DFT results

crystal, space group, system, functional, density of states within about 0.2 eV of the Fermi energy [states/eV per atom]
Al2 Ge1 Sn1 Sr3, Imm2, "(100) surface, 10.8 Å film", r2SCAN+D3(BJ)-ATM, 0.653